| Crystal | Symmetry | System | Functional | Remark | Result |
|---|---|---|---|---|---|
| rhombohedral LaF2I | R-3m | (0001) biaxial strain, ε = +1.5% | HSE06+D3 | - | calculated Eg 4.9 eV |
| tetragonal calcium titanium oxide | I4/mcm | uniaxially strained by -0.75% along [110] | AM05 | doubtful | me* 0.75 m₀ |